{"formula": "LuTiO₃ perovskite", "xc": "r²SCAN+U", "remark": "without scattering by spins", "κ_L along a at 300 K (BTE, r2SCAN+U) [W/(m·K)]": 5.00, "b-axis lattice thermal conductivity κ_l at T = 300 K from Boltzmann transport theory at the r²SCAN+U level [W/(m·K)]": 4.06, "κ_L along c at 300 K (r2SCAN+U, phonon BTE) [W/(m·K)]": 4.37, "r2SCAN+U Boltzmann-transport lattice thermal conductivity κ_l along the highest-κ direction at 300 K [W/(m·K)]": 5.00, "average κ_L at 300 K without isotope scattering (r2SCAN+U, phonon BTE) [W/(m·K)]": 4.50}
{"formula": "Na4CuO3", "sg": "Cc", "xc": "r²SCAN+U", "remark": "without scattering by spins", "κ_L along a at 300 K (BTE, r2SCAN+U) [W/(m·K)]": 1.03, "b-axis lattice thermal conductivity κ_l at T = 300 K from Boltzmann transport theory at the r²SCAN+U level [W/(m·K)]": 1.14, "κ_L along c at 300 K (r2SCAN+U, phonon BTE) [W/(m·K)]": 1.24, "r2SCAN+U Boltzmann-transport lattice thermal conductivity κ_l along the highest-κ direction at 300 K [W/(m·K)]": 1.27, "average κ_L at 300 K without isotope scattering (r2SCAN+U, phonon BTE) [W/(m·K)]": 1.14}
{"formula": "Ba₃CoTa₂O₉", "sg": "#164", "xc": "r²SCAN+U", "remark": "without scattering by spins", "κ_L along a at 300 K (BTE, r2SCAN+U) [W/(m·K)]": 5.87, "b-axis lattice thermal conductivity κ_l at T = 300 K from Boltzmann transport theory at the r²SCAN+U level [W/(m·K)]": 5.87, "κ_L along c at 300 K (r2SCAN+U, phonon BTE) [W/(m·K)]": 4.86, "r2SCAN+U Boltzmann-transport lattice thermal conductivity κ_l along the highest-κ direction at 300 K [W/(m·K)]": 5.87, "average κ_L at 300 K without isotope scattering (r2SCAN+U, phonon BTE) [W/(m·K)]": 5.55}
{"formula": "SrZnCo(PO4)2", "sg": "P-1", "xc": "r²SCAN+U", "remark": "without scattering by spins", "κ_L along a at 300 K (BTE, r2SCAN+U) [W/(m·K)]": 2.43, "b-axis lattice thermal conductivity κ_l at T = 300 K from Boltzmann transport theory at the r²SCAN+U level [W/(m·K)]": 2.17, "κ_L along c at 300 K (r2SCAN+U, phonon BTE) [W/(m·K)]": 2.15, "r2SCAN+U Boltzmann-transport lattice thermal conductivity κ_l along the highest-κ direction at 300 K [W/(m·K)]": 2.49, "average κ_L at 300 K without isotope scattering (r2SCAN+U, phonon BTE) [W/(m·K)]": 2.25}
{"formula": "BiNiO(AsO₄)", "sg": "#2", "xc": "r²SCAN+U", "remark": "without scattering by spins", "κ_L along a at 300 K (BTE, r2SCAN+U) [W/(m·K)]": 5.25, "b-axis lattice thermal conductivity κ_l at T = 300 K from Boltzmann transport theory at the r²SCAN+U level [W/(m·K)]": 4.64, "κ_L along c at 300 K (r2SCAN+U, phonon BTE) [W/(m·K)]": 4.90, "r2SCAN+U Boltzmann-transport lattice thermal conductivity κ_l along the highest-κ direction at 300 K [W/(m·K)]": 5.64, "average κ_L at 300 K without isotope scattering (r2SCAN+U, phonon BTE) [W/(m·K)]": 4.91}
{"formula": "manganochromite (MnCr₂O₄)", "xc": "r²SCAN+U", "remark": "without scattering by spins", "κ_L along a at 300 K (BTE, r2SCAN+U) [W/(m·K)]": 36.01, "b-axis lattice thermal conductivity κ_l at T = 300 K from Boltzmann transport theory at the r²SCAN+U level [W/(m·K)]": 36.01, "κ_L along c at 300 K (r2SCAN+U, phonon BTE) [W/(m·K)]": 36.01, "r2SCAN+U Boltzmann-transport lattice thermal conductivity κ_l along the highest-κ direction at 300 K [W/(m·K)]": 36.01, "average κ_L at 300 K without isotope scattering (r2SCAN+U, phonon BTE) [W/(m·K)]": 36.28}
{"formula": "Mg2MnAsO6", "sg": "P1", "xc": "r²SCAN+U", "remark": "without scattering by spins", "κ_L along a at 300 K (BTE, r2SCAN+U) [W/(m·K)]": 13.83, "b-axis lattice thermal conductivity κ_l at T = 300 K from Boltzmann transport theory at the r²SCAN+U level [W/(m·K)]": 12.45, "κ_L along c at 300 K (r2SCAN+U, phonon BTE) [W/(m·K)]": 14.10, "r2SCAN+U Boltzmann-transport lattice thermal conductivity κ_l along the highest-κ direction at 300 K [W/(m·K)]": 14.22, "average κ_L at 300 K without isotope scattering (r2SCAN+U, phonon BTE) [W/(m·K)]": 12.79}
{"formula": "MnGa₂O₄", "sg": "#74", "xc": "r²SCAN+U", "remark": "without scattering by spins", "κ_L along a at 300 K (BTE, r2SCAN+U) [W/(m·K)]": 15.63, "b-axis lattice thermal conductivity κ_l at T = 300 K from Boltzmann transport theory at the r²SCAN+U level [W/(m·K)]": 16.42, "κ_L along c at 300 K (r2SCAN+U, phonon BTE) [W/(m·K)]": 17.73, "r2SCAN+U Boltzmann-transport lattice thermal conductivity κ_l along the highest-κ direction at 300 K [W/(m·K)]": 17.73, "average κ_L at 300 K without isotope scattering (r2SCAN+U, phonon BTE) [W/(m·K)]": 16.67}